DFT results

tetragonal MgPd<sub>5</sub>P in P4/mmm, r2SCAN structure / PBEsol + Boltzmann transport with a constant relaxation time (remark: the same calculation in r2SCAN missed its lab check on Hall coefficients for a constant mean free path; the mean Hall coefficient's sign depends on the scattering that is assumed) / ordinary R<sub>H</sub> at 295 K (H ∥ a, low-field limit, negative if electron-like) 0.820 ×10⁻¹⁰ m³/C / initial slope dρ_H/dB of the ordinary Hall resistivity at 295 K for B ∥ c (negative if electron-like) -4.06 ×10⁻¹⁰ m³/C / direction-averaged ordinary low-field Hall coefficient R<sub>H</sub> at 295 K (negative for electrons) -0.806 ×10⁻¹⁰ m³/C
LaIr5 in P6/mmm, r2SCAN structure / r2SCAN with spin–orbit coupling + Boltzmann transport with a constant relaxation time (remark: the same calculation in r2SCAN missed its lab check on Hall coefficients for a constant mean free path) / ordinary R<sub>H</sub> at 295 K (H ∥ a, low-field limit, negative if electron-like) 3.74 ×10⁻¹⁰ m³/C / initial slope dρ_H/dB of the ordinary Hall resistivity at 295 K for B ∥ c (negative if electron-like) 7.23 ×10⁻¹⁰ m³/C / direction-averaged ordinary low-field Hall coefficient R<sub>H</sub> at 295 K (negative for electrons) 4.91 ×10⁻¹⁰ m³/C
Cu2SnTe3 in Imm2, r2SCAN structure, axes a < c < b / r2SCAN + Boltzmann transport with a constant mean free path (remark: this method missed its lab check; without dispersion, so weakly bound layers or chains may lie too far apart; its Fermi surface is small, so slight doping could change this greatly; it has a gap, or nearly one, in some functional, so may be no metal; a component's sign depends on the scattering that is assumed; the bands' parts of the mean Hall coefficient nearly cancel, so unequal scattering could change even its sign; so anisotropic that a polycrystal's value can lie far from the mean) / ordinary R<sub>H</sub> at 295 K (H ∥ a, low-field limit, negative if electron-like) -72.9 ×10⁻¹⁰ m³/C / ordinary Hall coefficient R<sub>0</sub> at 295 K in a weak field parallel to b (negative for electron-like carriers) 102 ×10⁻¹⁰ m³/C / initial slope dρ_H/dB of the ordinary Hall resistivity at 295 K for B ∥ c (negative if electron-like) -134 ×10⁻¹⁰ m³/C / direction-averaged ordinary low-field Hall coefficient R<sub>H</sub> at 295 K (negative for electrons) -35.1 ×10⁻¹⁰ m³/C
tetragonal BaAlGeF in P4/nmm, r2SCAN structure / r2SCAN with spin–orbit coupling + Boltzmann transport with a constant mean free path (remark: the same calculation in r2SCAN missed its lab check; the mean Hall coefficient's sign depends on the scattering that is assumed; may not be converged; so anisotropic that a polycrystal's value can lie far from the mean; numerically unsure, as it hardly conducts in one direction) / ordinary R<sub>H</sub> at 295 K (H ∥ a, low-field limit, negative if electron-like) 36.9 ×10⁻¹⁰ m³/C / initial slope dρ_H/dB of the ordinary Hall resistivity at 295 K for B ∥ c (negative if electron-like) 3.44 ×10⁻¹⁰ m³/C / direction-averaged ordinary low-field Hall coefficient R<sub>H</sub> at 295 K (negative for electrons) 25.7 ×10⁻¹⁰ m³/C
AlB2-type YB<sub>2</sub> in P6/mmm, r2SCAN structure / HSE06 + Boltzmann transport with a constant relaxation time (remark: the same calculation in r2SCAN missed its lab check on Hall coefficients for a constant mean free path; the mean Hall coefficient's sign depends on the scattering that is assumed) / ordinary R<sub>H</sub> at 295 K (H ∥ a, low-field limit, negative if electron-like) 1.38 ×10⁻¹⁰ m³/C / initial slope dρ_H/dB of the ordinary Hall resistivity at 295 K for B ∥ c (negative if electron-like) -0.982 ×10⁻¹⁰ m³/C / direction-averaged ordinary low-field Hall coefficient R<sub>H</sub> at 295 K (negative for electrons) 0.592 ×10⁻¹⁰ m³/C
Li2PdGa in F-43m, r2SCAN structure / LAK + Boltzmann transport with a constant mean free path (remark: the same calculation in r2SCAN missed its lab check; the mean Hall coefficient's sign depends on the scattering that is assumed) / ordinary low-field Hall coefficient R<sub>H</sub> at 295 K (negative for electrons) -0.045 ×10⁻¹⁰ m³/C
tetragonal Ta<sub>5</sub>Ga<sub>3</sub> in I4/mcm, r2SCAN structure / PBEsol + Boltzmann transport with a constant mean free path (remark: the same calculation in r2SCAN missed its lab check; so anisotropic that a polycrystal's value can lie far from the mean) / ordinary R<sub>H</sub> at 295 K (H ∥ a, low-field limit, negative if electron-like) 3.74 ×10⁻¹⁰ m³/C / initial slope dρ_H/dB of the ordinary Hall resistivity at 295 K for B ∥ c (negative if electron-like) -1.07 ×10⁻¹⁰ m³/C / direction-averaged ordinary low-field Hall coefficient R<sub>H</sub> at 295 K (negative for electrons) 2.14 ×10⁻¹⁰ m³/C
rhombohedral Pd<sub>7</sub>P<sub>3</sub> in R-3, r2SCAN structure / PBEsol + Boltzmann transport with a constant relaxation time (remark: the same calculation in r2SCAN missed its lab check on Hall coefficients for a constant mean free path; the mean Hall coefficient's sign depends on the scattering that is assumed) / ordinary R<sub>H</sub> at 295 K (H ∥ a, low-field limit, negative if electron-like) -4.78 ×10⁻¹⁰ m³/C / initial slope dρ_H/dB of the ordinary Hall resistivity at 295 K for B ∥ c (negative if electron-like) -2.14 ×10⁻¹⁰ m³/C / direction-averaged ordinary low-field Hall coefficient R<sub>H</sub> at 295 K (negative for electrons) -3.90 ×10⁻¹⁰ m³/C
TiCr2 in Fd-3m, r2SCAN structure / HSE06 + Boltzmann transport with a constant mean free path (remark: the same calculation in r2SCAN missed its lab check; the mean Hall coefficient's sign depends on the scattering that is assumed) / ordinary low-field Hall coefficient R<sub>H</sub> at 295 K (negative for electrons) -2.15 ×10⁻¹⁰ m³/C
orthorhombic YCoSi<sub>2</sub> in Cmcm, r2SCAN structure, axes c < a < b / r2SCAN + Boltzmann transport with a constant mean free path (remark: this method missed its lab check; so anisotropic that a polycrystal's value can lie far from the mean) / ordinary R<sub>H</sub> at 295 K (H ∥ a, low-field limit, negative if electron-like) 2.60 ×10⁻¹⁰ m³/C / ordinary Hall coefficient R<sub>0</sub> at 295 K in a weak field parallel to b (negative for electron-like carriers) 0.674 ×10⁻¹⁰ m³/C / initial slope dρ_H/dB of the ordinary Hall resistivity at 295 K for B ∥ c (negative if electron-like) 1.83 ×10⁻¹⁰ m³/C / direction-averaged ordinary low-field Hall coefficient R<sub>H</sub> at 295 K (negative for electrons) 1.70 ×10⁻¹⁰ m³/C
Nb7Ru6B8 in P6/m, r2SCAN structure / HSE06 + Boltzmann transport with a constant mean free path (remark: the same calculation in r2SCAN missed its lab check; a component's sign depends on the scattering that is assumed; so anisotropic that a polycrystal's value can lie far from the mean) / ordinary R<sub>H</sub> at 295 K (H ∥ a, low-field limit, negative if electron-like) 3.31 ×10⁻¹⁰ m³/C / initial slope dρ_H/dB of the ordinary Hall resistivity at 295 K for B ∥ c (negative if electron-like) -19.2 ×10⁻¹⁰ m³/C / direction-averaged ordinary low-field Hall coefficient R<sub>H</sub> at 295 K (negative for electrons) -4.20 ×10⁻¹⁰ m³/C
tetragonal LaRhIn<sub>5</sub> in P4/mmm, r2SCAN structure / PBEsol + Boltzmann transport with a constant mean free path (remark: the same calculation in r2SCAN missed its lab check) / ordinary R<sub>H</sub> at 295 K (H ∥ a, low-field limit, negative if electron-like) 1.04 ×10⁻¹⁰ m³/C / initial slope dρ_H/dB of the ordinary Hall resistivity at 295 K for B ∥ c (negative if electron-like) -4.64 ×10⁻¹⁰ m³/C / direction-averaged ordinary low-field Hall coefficient R<sub>H</sub> at 295 K (negative for electrons) -0.851 ×10⁻¹⁰ m³/C
Ni2NbAl in Fm-3m, r2SCAN structure / LAK + Boltzmann transport with a constant mean free path (remark: the same calculation in r2SCAN missed its lab check; the lattice has imaginary phonons at 295 K in one or more functionals) / ordinary low-field Hall coefficient R<sub>H</sub> at 295 K (negative for electrons) 3.04 ×10⁻¹⁰ m³/C
K2SnBi in Pbcm, r2SCAN structure, axes c < a < b / r2SCAN + Boltzmann transport with a constant mean free path (remark: this method missed its lab check; without dispersion, so weakly bound layers or chains may lie too far apart; a component's sign depends on the scattering that is assumed; so anisotropic that a polycrystal's value can lie far from the mean; numerically unsure, as it hardly conducts in one direction) / ordinary R<sub>H</sub> at 295 K (H ∥ a, low-field limit, negative if electron-like) -36.3 ×10⁻¹⁰ m³/C / ordinary Hall coefficient R<sub>0</sub> at 295 K in a weak field parallel to b (negative for electron-like carriers) -33.9 ×10⁻¹⁰ m³/C / initial slope dρ_H/dB of the ordinary Hall resistivity at 295 K for B ∥ c (negative if electron-like) -485 ×10⁻¹⁰ m³/C / direction-averaged ordinary low-field Hall coefficient R<sub>H</sub> at 295 K (negative for electrons) -185 ×10⁻¹⁰ m³/C
FeSi-type PtAl, r2SCAN structure / r2SCAN + Boltzmann transport with a constant mean free path (remark: this method missed its lab check) / ordinary low-field Hall coefficient R<sub>H</sub> at 295 K (negative for electrons) 15.1 ×10⁻¹⁰ m³/C
filled Re3B-type V<sub>3</sub>PN, r2SCAN structure, axes a < c < b / HSE06 + Boltzmann transport with a constant mean free path (remark: the same calculation in r2SCAN missed its lab check) / ordinary R<sub>H</sub> at 295 K (H ∥ a, low-field limit, negative if electron-like) -1.88 ×10⁻¹⁰ m³/C / ordinary Hall coefficient R<sub>0</sub> at 295 K in a weak field parallel to b (negative for electron-like carriers) -4.03 ×10⁻¹⁰ m³/C / initial slope dρ_H/dB of the ordinary Hall resistivity at 295 K for B ∥ c (negative if electron-like) -4.49 ×10⁻¹⁰ m³/C / direction-averaged ordinary low-field Hall coefficient R<sub>H</sub> at 295 K (negative for electrons) -3.46 ×10⁻¹⁰ m³/C
cubic Ca<sub>3</sub>Ir<sub>4</sub>Ge<sub>4</sub> in I-43m, r2SCAN structure / PBEsol + Boltzmann transport with a constant mean free path (remark: the same calculation in r2SCAN missed its lab check) / ordinary low-field Hall coefficient R<sub>H</sub> at 295 K (negative for electrons) -2.34 ×10⁻¹⁰ m³/C
hexagonal BaZnPb in P6<sub>3</sub>/mmc, r2SCAN structure / r2SCAN + Boltzmann transport with a constant mean free path (remark: this method missed its lab check; a component's sign depends on the scattering that is assumed; so anisotropic that a polycrystal's value can lie far from the mean) / ordinary R<sub>H</sub> at 295 K (H ∥ a, low-field limit, negative if electron-like) -52.2 ×10⁻¹⁰ m³/C / initial slope dρ_H/dB of the ordinary Hall resistivity at 295 K for B ∥ c (negative if electron-like) -61.9 ×10⁻¹⁰ m³/C / direction-averaged ordinary low-field Hall coefficient R<sub>H</sub> at 295 K (negative for electrons) -55.4 ×10⁻¹⁰ m³/C
LuRu3B2 in P6/mmm, r2SCAN structure / HSE06 + Boltzmann transport with a constant relaxation time (remark: the same calculation in r2SCAN missed its lab check on Hall coefficients for a constant mean free path) / ordinary R<sub>H</sub> at 295 K (H ∥ a, low-field limit, negative if electron-like) 1.53 ×10⁻¹⁰ m³/C / initial slope dρ_H/dB of the ordinary Hall resistivity at 295 K for B ∥ c (negative if electron-like) 2.29 ×10⁻¹⁰ m³/C / direction-averaged ordinary low-field Hall coefficient R<sub>H</sub> at 295 K (negative for electrons) 1.78 ×10⁻¹⁰ m³/C
tetragonal LuAu<sub>2</sub> in I4/mmm, r2SCAN structure / HSE06 + Boltzmann transport with a constant mean free path (remark: the same calculation in r2SCAN missed its lab check) / ordinary R<sub>H</sub> at 295 K (H ∥ a, low-field limit, negative if electron-like) -1.85 ×10⁻¹⁰ m³/C / initial slope dρ_H/dB of the ordinary Hall resistivity at 295 K for B ∥ c (negative if electron-like) 3.35 ×10⁻¹⁰ m³/C / direction-averaged ordinary low-field Hall coefficient R<sub>H</sub> at 295 K (negative for electrons) -0.118 ×10⁻¹⁰ m³/C
cubic BaPtP in P2<sub>1</sub>3, r2SCAN structure / r2SCAN + Boltzmann transport with a constant relaxation time (remark: this method missed its lab check on Hall coefficients for a constant mean free path; the mean Hall coefficient's sign depends on the scattering that is assumed) / ordinary low-field Hall coefficient R<sub>H</sub> at 295 K (negative for electrons) -5.60 ×10⁻¹⁰ m³/C
tetragonal NbRh in P4/mmm, r2SCAN structure / LAK + Boltzmann transport with a constant relaxation time (remark: the same calculation in r2SCAN missed its lab check on Hall coefficients for a constant mean free path; the lattice has imaginary phonons at 295 K in one or more functionals) / ordinary R<sub>H</sub> at 295 K (H ∥ a, low-field limit, negative if electron-like) 1.41 ×10⁻¹⁰ m³/C / initial slope dρ_H/dB of the ordinary Hall resistivity at 295 K for B ∥ c (negative if electron-like) 0.978 ×10⁻¹⁰ m³/C / direction-averaged ordinary low-field Hall coefficient R<sub>H</sub> at 295 K (negative for electrons) 1.27 ×10⁻¹⁰ m³/C
hexagonal Zr<sub>5</sub>Sn<sub>3</sub> in P6<sub>3</sub>/mcm, r2SCAN structure / r2SCAN with spin–orbit coupling + Boltzmann transport with a constant relaxation time (remark: the same calculation in r2SCAN missed its lab check on Hall coefficients for a constant mean free path; a component's sign depends on the scattering that is assumed) / ordinary R<sub>H</sub> at 295 K (H ∥ a, low-field limit, negative if electron-like) 1.35 ×10⁻¹⁰ m³/C / initial slope dρ_H/dB of the ordinary Hall resistivity at 295 K for B ∥ c (negative if electron-like) 15.6 ×10⁻¹⁰ m³/C / direction-averaged ordinary low-field Hall coefficient R<sub>H</sub> at 295 K (negative for electrons) 6.10 ×10⁻¹⁰ m³/C
tetragonal Pt<sub>2</sub>CuAl in P4/mmm, r2SCAN structure / PBEsol + Boltzmann transport with a constant relaxation time (remark: the same calculation in r2SCAN missed its lab check on Hall coefficients for a constant mean free path) / ordinary R<sub>H</sub> at 295 K (H ∥ a, low-field limit, negative if electron-like) 3.40 ×10⁻¹⁰ m³/C / initial slope dρ_H/dB of the ordinary Hall resistivity at 295 K for B ∥ c (negative if electron-like) 10.1 ×10⁻¹⁰ m³/C / direction-averaged ordinary low-field Hall coefficient R<sub>H</sub> at 295 K (negative for electrons) 5.63 ×10⁻¹⁰ m³/C
L21 Cu<sub>2</sub>TiAl, r2SCAN structure / HSE06 + Boltzmann transport with a constant mean free path (remark: the same calculation in r2SCAN missed its lab check) / ordinary low-field Hall coefficient R<sub>H</sub> at 295 K (negative for electrons) -1.88 ×10⁻¹⁰ m³/C
orthorhombic HfCoAs in Pnma, r2SCAN structure, axes b < a < c / LAK + Boltzmann transport with a constant mean free path (remark: the same calculation in r2SCAN missed its lab check; its Fermi surface is small, so slight doping could change this greatly) / ordinary R<sub>H</sub> at 295 K (H ∥ a, low-field limit, negative if electron-like) -258 ×10⁻¹⁰ m³/C / ordinary Hall coefficient R<sub>0</sub> at 295 K in a weak field parallel to b (negative for electron-like carriers) 8.63 ×10⁻¹⁰ m³/C / initial slope dρ_H/dB of the ordinary Hall resistivity at 295 K for B ∥ c (negative if electron-like) 167 ×10⁻¹⁰ m³/C / direction-averaged ordinary low-field Hall coefficient R<sub>H</sub> at 295 K (negative for electrons) -27.7 ×10⁻¹⁰ m³/C
orthorhombic Li<sub>7</sub>Ge<sub>2</sub> in Cmmm, r2SCAN structure, axes c < a < b / LAK + Boltzmann transport with a constant mean free path (remark: the same calculation in r2SCAN missed its lab check; so anisotropic that a polycrystal's value can lie far from the mean) / ordinary R<sub>H</sub> at 295 K (H ∥ a, low-field limit, negative if electron-like) -13.2 ×10⁻¹⁰ m³/C / ordinary Hall coefficient R<sub>0</sub> at 295 K in a weak field parallel to b (negative for electron-like carriers) -9.58 ×10⁻¹⁰ m³/C / initial slope dρ_H/dB of the ordinary Hall resistivity at 295 K for B ∥ c (negative if electron-like) 17.3 ×10⁻¹⁰ m³/C / direction-averaged ordinary low-field Hall coefficient R<sub>H</sub> at 295 K (negative for electrons) -1.81 ×10⁻¹⁰ m³/C
L10 MgIn, r2SCAN structure / r2SCAN with spin–orbit coupling + Boltzmann transport with a constant mean free path (remark: the same calculation in r2SCAN missed its lab check; the mean Hall coefficient's sign depends on the scattering that is assumed) / ordinary R<sub>H</sub> at 295 K (H ∥ a, low-field limit, negative if electron-like) -0.403 ×10⁻¹⁰ m³/C / initial slope dρ_H/dB of the ordinary Hall resistivity at 295 K for B ∥ c (negative if electron-like) 0.019 ×10⁻¹⁰ m³/C / direction-averaged ordinary low-field Hall coefficient R<sub>H</sub> at 295 K (negative for electrons) -0.262 ×10⁻¹⁰ m³/C
hexagonal Mg<sub>3</sub>Pd in P6<sub>3</sub>cm, r2SCAN structure / LAK + Boltzmann transport with a constant mean free path (remark: the same calculation in r2SCAN missed its lab check) / ordinary R<sub>H</sub> at 295 K (H ∥ a, low-field limit, negative if electron-like) 1.24 ×10⁻¹⁰ m³/C / initial slope dρ_H/dB of the ordinary Hall resistivity at 295 K for B ∥ c (negative if electron-like) -2.64 ×10⁻¹⁰ m³/C / direction-averaged ordinary low-field Hall coefficient R<sub>H</sub> at 295 K (negative for electrons) -0.050 ×10⁻¹⁰ m³/C
B33 TiNi in Cmcm, r2SCAN structure, axes a < c < b / LAK + Boltzmann transport with a constant relaxation time (remark: the same calculation in r2SCAN missed its lab check on Hall coefficients for a constant mean free path) / ordinary R<sub>H</sub> at 295 K (H ∥ a, low-field limit, negative if electron-like) -6.57 ×10⁻¹⁰ m³/C / ordinary Hall coefficient R<sub>0</sub> at 295 K in a weak field parallel to b (negative for electron-like carriers) -0.271 ×10⁻¹⁰ m³/C / initial slope dρ_H/dB of the ordinary Hall resistivity at 295 K for B ∥ c (negative if electron-like) -3.32 ×10⁻¹⁰ m³/C / direction-averaged ordinary low-field Hall coefficient R<sub>H</sub> at 295 K (negative for electrons) -3.39 ×10⁻¹⁰ m³/C
rhombohedral Zr<sub>3</sub>Al<sub>4</sub>C<sub>6</sub> in R-3m, r2SCAN structure / r2SCAN with spin–orbit coupling + Boltzmann transport with a constant relaxation time (remark: the same calculation in r2SCAN missed its lab check on Hall coefficients for a constant mean free path; a component's sign depends on the scattering that is assumed; may not be converged; so anisotropic that a polycrystal's value can lie far from the mean) / ordinary R<sub>H</sub> at 295 K (H ∥ a, low-field limit, negative if electron-like) 1.85 ×10⁻¹⁰ m³/C / initial slope dρ_H/dB of the ordinary Hall resistivity at 295 K for B ∥ c (negative if electron-like) -2.74 ×10⁻¹⁰ m³/C / direction-averaged ordinary low-field Hall coefficient R<sub>H</sub> at 295 K (negative for electrons) 0.320 ×10⁻¹⁰ m³/C
hexagonal ScAgSn in P-62m, r2SCAN structure / PBEsol + Boltzmann transport with a constant relaxation time (remark: the same calculation in r2SCAN missed its lab check on Hall coefficients for a constant mean free path; so anisotropic that a polycrystal's value can lie far from the mean) / ordinary R<sub>H</sub> at 295 K (H ∥ a, low-field limit, negative if electron-like) -5.54 ×10⁻¹⁰ m³/C / initial slope dρ_H/dB of the ordinary Hall resistivity at 295 K for B ∥ c (negative if electron-like) 64.0 ×10⁻¹⁰ m³/C / direction-averaged ordinary low-field Hall coefficient R<sub>H</sub> at 295 K (negative for electrons) 17.6 ×10⁻¹⁰ m³/C